First-principles data

| Crystal | Case | Theory | Remark | Result |
|---|---|---|---|---|
| B2 TmTl(110) on top of cubic perovskite RbCaF3(110) | - | r2SCAN+rVV10 | this method failed a lab check: work of separation | work of separation 1.18 J/m² |
| Re(0001) bonded to AlN(11−20) | - | r2SCAN+rVV10 | - | spacing 2.13 Å |
| Ti on Ga2AsP(001) | - | r2SCAN with HSE06 band edges | this method failed a lab check: a barrier's change between two contacts on one III–V crystal; this method failed a lab check: a barrier's change between two nitrides or other such compounds on Si or Ge | electron barrier 0.85 eV; hole barrier 0.96 eV |
| CuPd(110) on BaO-ended BaSnO3(001) (cubic perovskite structure) | - | r2SCAN+rVV10 | - | spacing 2.42 Å |
| Im-3m Cr(110) on Imma MgB7(010) | - | r2SCAN+rVV10 | - | shortest distance across 2.42 Å; interface dipole 1.36 eV |
| W5Si3 on AlSb(001) | - | DFT-r2SCAN | - | interface energy 1.69 J/m² |
| a-Ti0.6Ca0.4O1.6 gate dielectric on 4H-SiC | - | dielectric-dependent PBE0 | a learned potential made the glass | theoretical insulator gap 5.488 eV |
| cubic AlP(110)/cubic CuCl(110) junction | - | DFT-HSE06 | this method missed its lab check | valence offset (film less substrate) 0.11 eV; conduction offset (film less substrate) 0.02 eV |
| orthorhombic CuSe2(101) on top of cubic TiW(100) [bcc (100)] | - | r2SCAN+rVV10 | - | work of separation 4.51 J/m²; shortest distance across 2.50 Å; contact potential 1.45 eV |
| crystalline Ni on an a-HfO2 substrate, interfacial oxygen 2 nm⁻² | - | DFT-r2SCAN | a learned potential made the glass; this method failed its lab check | effective work function 5.060 eV |
| amorphous La1O0.91N0.39 on InGaAs2 | - | r2SCAN with hybrid band edges | a learned potential made the glass; this method failed its lab check | electron barrier 1.502 eV; hole barrier 0.777 eV |
| Ni substituting for Co at the type-B CoSi2(111)/Si(111) interface | areal density 1.95 × 10¹⁴ cm⁻² | DFT-HSE06 | an idealized interface; the same calculation in r2SCAN failed its lab check | shift of the electron barrier (doped less clean) -0.14 eV |
| hexagonal MoP(10-10) on top of tetragonal SnO2(100) | - | r2SCAN+rVV10 | this method failed a lab check: work of separation | work of separation 1.26 J/m² |
| P63/mmc Cr2AlC(0001) on R-3 La4Ti3O12(0001) | - | r2SCAN+rVV10 | this method failed a lab check: work of separation | work of separation 2.21 J/m² |
| Cr(110) on Hf-ended SrHfO3(101) (orthorhombic perovskite structure) | - | r2SCAN+rVV10 with HSE06 band edges | - | electron barrier 2.25 eV |
| AlAs0.75Sb0.25/GaAs0.1875Sb0.8125 on InP(001) | - | HSE06+SOC | - | electron barrier from the first layer into the second 0.037 eV; hole barrier from the first layer into the second -0.907 eV; theoretical first layer's gap 1.500 eV; theoretical second layer's gap 0.630 eV |
| Ti3Ga on 4H-SiC(000-1) | - | r2SCAN with HSE06 band edges | this method failed its lab check | electron barrier 0.67 eV; hole barrier 2.47 eV |
| TiN(001) on Sr-ended SrHfO3(010) (orthorhombic perovskite structure) | - | r2SCAN+rVV10 with HSE06 band edges | - | electron barrier 1.04 eV |
| orthorhombic SrSn(010)/rhombohedral Ba3As2O8(0001) | - | r2SCAN+rVV10 with HSE06 band edges | this method failed a lab check: a barrier's change between two metals on one substrate | electron barrier 0.55 eV; hole barrier 5.72 eV |
| amorphous Si0.5Zr0.5O1.22N0.52 on GaN | - | DFT-r2SCAN | a learned potential made the glass | insulator density 3.912 g/cm³; insulator's optical permittivity 3.937 |
| InP(110) contacted by AuSn | - | r2SCAN with HSE06 band edges | this method failed its lab check | electron barrier 0.46 eV; hole barrier 0.87 eV |
| tetragonal YSi2(001)/rhombohedral CuInO2(11-20) | - | r2SCAN+rVV10 with HSE06 band edges | this method failed a lab check: a barrier's change between two metals on one substrate | electron barrier 0.08 eV; hole barrier 1.60 eV |
| BP(110) contacted by AuCu3 | - | DFT-r2SCAN | - | interface energy 1.84 J/m² |
| Cd on AlN(10-10) | - | r2SCAN with HSE06 band edges | this method failed its lab check | electron barrier 2.76 eV; hole barrier 2.85 eV |
| orthorhombic BiVO4(010)/cubic GaP(110) junction | - | r2SCAN+rVV10 with HSE06 band edges | - | valence offset (film less substrate) -2.65 eV; conduction offset (film less substrate) -1.32 eV |
| ZrIr3 on AlN(10-10) | - | DFT-r2SCAN | - | interface energy 2.24 J/m² |
| I4/mmm Rb2HgO2(001) on Pm-3m Ca3SnO(110) | - | r2SCAN+rVV10 with HSE06 band edges | - | valence offset (film less substrate) -3.10 eV; conduction offset (film less substrate) 0.05 eV |
| PtTe on ZnO(0001) | - | r2SCAN with HSE06 band edges | this method failed its lab check | electron barrier -0.77 eV; hole barrier 3.27 eV |
| CoSi2 on CdS(000-1) | - | DFT-r2SCAN | - | interface energy 1.55 J/m² |
| InAs0.875Sb0.125/In0.1875Ga0.8125As0.25Sb0.75 on GaSb(001) | - | HSE06+SOC | - | electron barrier from the first layer into the second 0.531 eV; hole barrier from the first layer into the second -0.353 eV; theoretical first layer's gap 0.135 eV; theoretical second layer's gap 0.313 eV |
| a-Lu2O3 gate dielectric on Ga2AsSb | - | r2SCAN with hybrid band edges | a learned potential made the glass; this method failed its lab check | electron barrier 2.14 eV; hole barrier 2.95 eV |
| monoclinic TiO(20-1) on top of hexagonal ScAl3C3(0001) | - | r2SCAN+rVV10 | this method failed a lab check: work of separation | work of separation 1.51 J/m² |